Simulation summary

Within PBE0-D3(BJ)/SMD//B3LYP-D4 with no outer waters, the aqueous conversion of [MoO(C6H4O2)(C6H5O2)2] (distorted octahedral, singlet, ligand bound by 4 phenolic O and 1 phenolic OH, protonated at coordinated phenolic O and phenolic O) to [MoO2(C6H5O2)2(C6H6O2)] (octahedral, singlet, ligand bound by 2 phenolic O and 2 phenolic OH, protonated at coordinated phenolic O ×2 and phenolic O ×2) (balanced by liquid water; ligand, in any protonation state: catecholate) (remark: not checked against measurements) is found to have a ΔG⦵ at 25 °C of 32.2 kJ/mol.
the aqueous conversion of [TiCl3(OH)2(H2O)]²⁻ (distorted octahedral, doublet) to [TiCl3(OH)2]²⁻ (trigonal bipyramidal, doublet) (balanced with H2O(l)) was studied in LC-ωPBE-D3(BJ)/SMD//B3LYP-D4 with no outer waters (remark: not checked against measurements), where its ΔG⦵ at 25 °C equals -14.7 kJ/mol.
the aqueous conversion of [Hf(C3H4O3)(H2O)6]²⁺ (dodecahedral, singlet, ligand bound by 1 alcohol O and 1 carboxyl O) to [Hf(C3H5O3)(OH)(H2O)5]²⁺ (dodecahedral, singlet, ligand bound by 1 alcohol OH and 1 carboxyl O, protonated at coordinated alcohol O) (balanced by liquid water; ligand, in any protonation state: L-lactate) was studied in r²SCAN-D4/SMD//B3LYP-D4 with no outer waters (remark: not checked against measurements), where its ΔG⦵ at 25 °C equals 6.6 kJ/mol.
the aqueous conversion of [Cu(CN)2(H2O)]⁻ (T-shaped, singlet, ligand bound by 2 C) to [Cu(CN)2(H2O)2]⁻ (seesaw, singlet, ligand bound by 2 C) (balanced by liquid water; ligand, in any protonation state: cyanide) was studied in LC-ωPBE-D3(BJ)/SMD//B3LYP-D4 with no outer waters (remark: not checked against measurements), where its ΔG⦵ at 25 °C equals 13.9 kJ/mol.
the aqueous conversion of [Zn(H2PO4)3(H2O)3]⁻ (octahedral, singlet, ligand bound by 2 phosphoryl O and 1 phosphoryl OH, protonated at coordinated phosphoryl O and phosphoryl O ×5) to [Zn(H2PO4)3(H2O)]⁻ (tetrahedral, singlet, ligand bound by 3 phosphoryl O, protonated at phosphoryl O ×6) (balanced by liquid water; ligand, in any protonation state: phosphate) was studied in r²SCAN-D4/SMD//B3LYP-D4 with no outer waters (remark: not checked against measurements), where its ΔG⦵ at 25 °C equals -5.4 kJ/mol.
the aqueous conversion of [Sn(C6H4O7)(H2O)]²⁻ (seesaw, singlet, ligand bound by 1 alcohol O and 2 carboxyl O) to [Sn(C6H5O7)(OH)]²⁻ (seesaw, singlet, ligand bound by 1 alcohol OH and 2 carboxyl O, protonated at coordinated alcohol O) (balanced by liquid water; ligand, in any protonation state: citrate) was studied in ωB97M-V/SMD//B3LYP-D4 with 12 explicit outer waters and a learned potential's vibrations (remark: not checked against measurements; unsure by about 10 kJ/mol), where its ΔG⦵ at 25 °C equals 40.0 kJ/mol.
Within ωB97M-V/SMD//B3LYP-D4 with 12 explicit outer waters and a learned potential's vibrations, the aqueous conversion of [Ce(HPO4)(H2PO4)(H2O)4] (pentagonal bipyramidal, doublet, ligand bound by 3 phosphoryl O, protonated at phosphoryl O ×3) to [Ce(HPO4)(H2PO4)(H2O)7] (capped square antiprismatic, doublet, ligand bound by 2 phosphoryl O, protonated at phosphoryl O ×3) (balanced by liquid water; ligand, in any protonation state: phosphate) (remark: not checked against measurements; unsure by about 10 kJ/mol) is found to have a ΔG⦵ at 25 °C of 13.0 kJ/mol.
the aqueous conversion of [Ba(C2O4)(H2O)8] (tricapped trigonal prismatic, singlet, ligand bound by 1 carboxyl O) to [Ba(C2O4)(H2O)7] (dodecahedral, singlet, ligand bound by 1 carboxyl O) (balanced by liquid water; ligand, in any protonation state: oxalate) was studied in r²SCAN-D4/SMD//B3LYP-D4 with no outer waters (remark: not checked against measurements), where its ΔG⦵ at 25 °C equals -7.8 kJ/mol.
the aqueous conversion of [MoO(C3H2O4)(H2O)3] (distorted octahedral, singlet, ligand bound by 2 carboxyl O) to [MoO(C3H2O4)(H2O)2] (square pyramidal, singlet, ligand bound by 2 carboxyl O) (balanced by liquid water; ligand, in any protonation state: malonate) was studied in ωB97M-V/SMD//B3LYP-D4 with no outer waters (remark: not checked against measurements), where its ΔG⦵ at 25 °C equals 6.6 kJ/mol.
the aqueous conversion of [Ce(C2H3O2)(OH)(H2O)6]²⁺ (tricapped trigonal prismatic, singlet, ligand bound by 2 carboxyl O) to [Ce(C2H3O2)(OH)(H2O)5]²⁺ (dodecahedral, singlet, ligand bound by 2 carboxyl O) (balanced by liquid water; ligand, in any protonation state: acetate) was studied in ωB97M-V/SMD//B3LYP-D4 with no outer waters (remark: not checked against measurements), where its ΔG⦵ at 25 °C equals -2.8 kJ/mol.
Within LC-ωPBE-D3(BJ)/SMD//B3LYP-D4 with no outer waters, the aqueous conversion of [La(C6H5O7)(OH)(H2O)5]⁻ (square antiprismatic, singlet, ligand bound by 2 carboxyl O, protonated at alcohol O) to [La(C6H5O7)(OH)(H2O)4]⁻ (dodecahedral, singlet, ligand bound by 1 alcohol OH and 2 carboxyl O, protonated at coordinated alcohol O) (balanced by liquid water; ligand, in any protonation state: citrate) (remark: not checked against measurements) is found to have a ΔG⦵ at 25 °C of -15.1 kJ/mol.
the aqueous conversion of [Ba(C10H12N2O8)(H2O)2]²⁻ (roughly dodecahedral, singlet, ligand bound by 2 amine N and 4 carboxyl O) to [Ba(C10H12N2O8)]²⁻ (pentagonal pyramidal, singlet, ligand bound by 2 amine N and 4 carboxyl O) (balanced by liquid water; ligand, in any protonation state: ethylenediaminetetraacetate) was studied in LC-ωPBE-D3(BJ)/SMD//B3LYP-D4 with no outer waters (remark: not checked against measurements), where its ΔG⦵ at 25 °C equals -2.0 kJ/mol.
Within LC-ωPBE-D3(BJ)/SMD//B3LYP-D4 with no outer waters, the aqueous conversion of [Sn(C6H4O7)(H2O)]²⁻ (distorted seesaw, singlet, ligand bound by 1 alcohol O and 2 carboxyl O) to [Sn(C6H4O7)]²⁻ (trigonal pyramidal, singlet, ligand bound by 1 alcohol O and 2 carboxyl O) (balanced by liquid water; ligand, in any protonation state: citrate) (remark: not checked against measurements) is found to have a ΔG⦵ at 25 °C of 9.7 kJ/mol.
Within r²SCAN-D4/SMD//B3LYP-D4 with no outer waters, the aqueous conversion of [Zn(C10H8N2)(H2O)4]²⁺ (octahedral, singlet, ligand bound by 2 ring N) to [Zn(C10H8N2)(H2O)3]²⁺ (trigonal bipyramidal, singlet, ligand bound by 2 ring N) (balanced by liquid water; ligand, in any protonation state: 2,2′-bipyridine) (remark: not checked against measurements) is found to have a ΔG⦵ at 25 °C of 8.6 kJ/mol.
Within LC-ωPBE-D3(BJ)/SMD//B3LYP-D4 with no outer waters, the aqueous conversion of [Zr(C6H5O3)(OH)(H2O)4]²⁺ (pentagonal bipyramidal, singlet, ligand bound by 1 carbonyl O and 1 phenolic O) to [Zr(C6H5O3)(OH)(H2O)5]²⁺ (dodecahedral, singlet, ligand bound by 1 carbonyl O and 1 phenolic O) (balanced by liquid water; ligand, in any protonation state: maltolate) (remark: not checked against measurements) is found to have a ΔG⦵ at 25 °C of 22.4 kJ/mol.
Within ωB97M-V/SMD//B3LYP-D4 with no outer waters, the aqueous conversion of [Ta(C5H8NO4)(OH)4(H2O)] (octahedral, singlet, ligand bound by 1 carboxyl O, protonated at amine N) to [Ta(C5H8NO4)(OH)4] (octahedral, singlet, ligand bound by 2 carboxyl O, protonated at amine N) (balanced by liquid water; ligand, in any protonation state: L-glutamate) (remark: not checked against measurements) is found to have a ΔG⦵ at 25 °C of -19.6 kJ/mol.
the aqueous conversion of [Ta(C2O4)3(H2O)2]⁻ (dodecahedral, singlet, ligand bound by 6 carboxyl O) to [Ta(C2HO4)(C2O4)2(OH)(H2O)]⁻ (pentagonal bipyramidal, singlet, ligand bound by 5 carboxyl O, protonated at carboxyl O) (balanced by liquid water; ligand, in any protonation state: oxalate) was studied in LC-ωPBE-D3(BJ)/SMD//B3LYP-D4 with no outer waters (remark: not checked against measurements), where its ΔG⦵ at 25 °C equals 3.6 kJ/mol.
the aqueous conversion of [TeF3(OH)2]⁻ (distorted square pyramidal, singlet) to [TeOF3]⁻ (seesaw, singlet) (balanced with H2O(l)) was studied in PBE0-D3(BJ)/SMD//B3LYP-D4 with no outer waters (remark: not checked against measurements), where its ΔG⦵ at 25 °C equals 2.5 kJ/mol.
the aqueous conversion of [Zn(CH2N5)(OH)(H2O)3] (trigonal bipyramidal, singlet, ligand bound by 1 ring N) to [Zn(CH2N5)(OH)(H2O)2] (tetrahedral, singlet, ligand bound by 1 ring N) (balanced by liquid water; ligand, in any protonation state: 5-aminotetrazolate) was studied in ωB97M-V/SMD//B3LYP-D4 with 12 explicit outer waters and a learned potential's vibrations (remark: not checked against measurements; unsure by about 10 kJ/mol), where its ΔG⦵ at 25 °C equals 8.0 kJ/mol.
the aqueous conversion of [Pb(C2H7NO)2(H2O)2]²⁺ (pentagonal pyramidal, singlet, ligand bound by 2 alcohol OH and 2 amine N, protonated at coordinated alcohol O ×2) to [Pb(C2H7NO)2]²⁺ (seesaw, singlet, ligand bound by 2 alcohol OH and 2 amine N, protonated at coordinated alcohol O ×2) (balanced by liquid water; ligand, in any protonation state: ethanolamine) was studied in ωB97M-V/SMD//B3LYP-D4 with 12 explicit outer waters and a learned potential's vibrations (remark: not checked against measurements; unsure by about 10 kJ/mol), where its ΔG⦵ at 25 °C equals 19.0 kJ/mol.
the aqueous conversion of [Sn(HSO4)(SO4)(OH)(H2O)3] (octahedral, singlet, ligand bound by 2 sulfuryl O, protonated at sulfuryl O) to [Sn(SO4)2(H2O)4] (octahedral, singlet, ligand bound by 2 sulfuryl O) (balanced by liquid water; ligand, in any protonation state: sulfate) was studied in PBE0-D3(BJ)/SMD//B3LYP-D4 with no outer waters (remark: not checked against measurements), where its ΔG⦵ at 25 °C equals 5.5 kJ/mol.
the aqueous conversion of [Pb(C3H2O4)(OH)(H2O)2]⁻ (distorted seesaw, singlet, ligand bound by 1 carboxyl O) to [Pb(C3H2O4)(OH)(H2O)]⁻ (trigonal pyramidal, singlet, ligand bound by 1 carboxyl O) (balanced by liquid water; ligand, in any protonation state: malonate) was studied in ωB97M-V/SMD//B3LYP-D4 with no outer waters (remark: not checked against measurements), where its ΔG⦵ at 25 °C equals 0.0 kJ/mol.
Within LC-ωPBE-D3(BJ)/SMD//B3LYP-D4 with no outer waters, the aqueous conversion of [Cd(C2H7NO)2(H2O)2]²⁺ (distorted octahedral, singlet, ligand bound by 2 alcohol OH and 2 amine N, protonated at coordinated alcohol O ×2) to [Cd(C2H7NO)2(H2O)3]²⁺ (octahedral, singlet, ligand bound by 1 alcohol OH and 2 amine N, protonated at alcohol O and coordinated alcohol O) (balanced by liquid water; ligand, in any protonation state: ethanolamine) (remark: not checked against measurements) is found to have a ΔG⦵ at 25 °C of 19.0 kJ/mol.
Within r²SCAN-D4/SMD//B3LYP-D4 with no outer waters, the aqueous conversion of [Fe(C3H3O4)(H2O)5]⁺ (octahedral, quintet, ligand bound by 1 carboxyl O, protonated at carboxyl O) to [Fe(C3H3O4)(H2O)4]⁺ (octahedral, quintet, ligand bound by 2 carboxyl O, protonated at carboxyl O) (balanced by liquid water; ligand, in any protonation state: malonate) (remark: not checked against measurements) is found to have a ΔG⦵ at 25 °C of -3.5 kJ/mol.
the aqueous conversion of [Ge(C7H5O3)(OH)3(H2O)] (trigonal bipyramidal, singlet, ligand bound by 1 carboxyl O, protonated at phenolic O) to [Ge(C7H5O3)(OH)3] (tetrahedral, singlet, ligand bound by 1 carboxyl O, protonated at phenolic O) (balanced by liquid water; ligand, in any protonation state: salicylate) was studied in r²SCAN-D4/SMD//B3LYP-D4 with no outer waters (remark: not checked against measurements), where its ΔG⦵ at 25 °C equals -13.1 kJ/mol.
Within PBE0-D3(BJ)/SMD//B3LYP-D4 with no outer waters, the aqueous conversion of [GaI2(H2O)4]⁺ (octahedral, singlet) to [GaI2(H2O)3]⁺ (trigonal bipyramidal, singlet) (balanced by liquid water) (remark: not checked against measurements) is found to have a ΔG⦵ at 25 °C of -3.2 kJ/mol.
the aqueous conversion of [Ce(C3H6NO3)(H2O)6]²⁺ (capped square antiprismatic, doublet, ligand bound by 1 alcohol OH, 1 amine N and 1 carboxyl O, protonated at coordinated alcohol O) to [Ce(C3H6NO3)(H2O)5]²⁺ (dodecahedral, doublet, ligand bound by 1 alcohol OH, 1 amine N and 1 carboxyl O, protonated at coordinated alcohol O) (balanced by liquid water; ligand, in any protonation state: L-serinate) was studied in ωB97M-V/SMD//B3LYP-D4 with no outer waters (remark: not checked against measurements), where its ΔG⦵ at 25 °C equals 4.6 kJ/mol.
the aqueous conversion of [Hf(HPO4)(OH)(H2O)4]⁺ (pentagonal bipyramidal, singlet, ligand bound by 2 phosphoryl O, protonated at phosphoryl O) to [Hf(H2PO4)(OH)2(H2O)4]⁺ (pentagonal bipyramidal, singlet, ligand bound by 1 phosphoryl O, protonated at phosphoryl O ×2) (balanced by liquid water; ligand, in any protonation state: phosphate) was studied in r²SCAN-D4/SMD//B3LYP-D4 with no outer waters (remark: not checked against measurements), where its ΔG⦵ at 25 °C equals 9.3 kJ/mol.
the aqueous conversion of [Co(NO3)(OH)(H2O)4]⁺ (octahedral, singlet, ligand bound by 1 O) to [Co(NO3)(OH)(H2O)3]⁺ (octahedral, quintet, ligand bound by 2 O) (balanced by liquid water; ligand, in any protonation state: nitrate) was studied in LC-ωPBE-D3(BJ)/SMD//B3LYP-D4 with no outer waters (remark: not checked against measurements; a closed shell was kept, though an open one is lower), where its ΔG⦵ at 25 °C equals -9.0 kJ/mol.
Within LC-ωPBE-D3(BJ)/SMD//B3LYP-D4 with no outer waters, the aqueous conversion of [Ca(HSO4)(H2O)7]⁺ (square antiprismatic, singlet, ligand bound by 1 sulfuryl O, protonated at sulfuryl O) to [Ca(HSO4)(H2O)6]⁺ (dodecahedral, singlet, ligand bound by 2 sulfuryl O, protonated at sulfuryl O) (balanced by liquid water; ligand, in any protonation state: sulfate) (remark: not checked against measurements) is found to have a ΔG⦵ at 25 °C of -1.5 kJ/mol.
Within ωB97M-V/SMD//B3LYP-D4 with 12 explicit outer waters and a learned potential's vibrations, the aqueous conversion of [Pd(C2H7NO)2]²⁺ (square planar, singlet, ligand bound by 2 alcohol OH and 2 amine N, protonated at coordinated alcohol O ×2) to [Pd(C2H7NO)2(H2O)2]²⁺ (square planar, singlet, ligand bound by 2 amine N, protonated at alcohol O ×2) (balanced by liquid water; ligand, in any protonation state: ethanolamine) (remark: not checked against measurements; unsure by about 10 kJ/mol) is found to have a ΔG⦵ at 25 °C of 0.0 kJ/mol.
the aqueous conversion of [Mn(C4H3O6)(H2O)3]⁻ (octahedral, sextet, ligand bound by 1 alcohol O and 2 carboxyl O, protonated at alcohol O) to [Mn(C4H4O6)(OH)(H2O)3]⁻ (octahedral, sextet, ligand bound by 2 carboxyl O, protonated at alcohol O ×2) (balanced by liquid water; ligand, in any protonation state: L-tartrate) was studied in ωB97M-V/SMD//B3LYP-D4 with no outer waters (remark: not checked against measurements), where its ΔG⦵ at 25 °C equals 5.8 kJ/mol.